Task: estimate the ωB97M-V/SMD//B3LYP-D4 result for the first transition state in the aqueous oxidation of the Si-Ge bond of Si(GeH3)2(OH)-GeH3 (a cluster model of SiGe) by H2O2 (3 further explicit waters, etchant at 1 mol/L, multistep oxidation; at this point: Si-O forms and H transfer).
Answer: WBI of the Si–Ge bond to the leaving group 0.91, IAO partial charge of the central Si 0.75 e, leaving Ge atom charge (IAO) 0.17 e and Si-O Wiberg bond order (forming bond) 0.32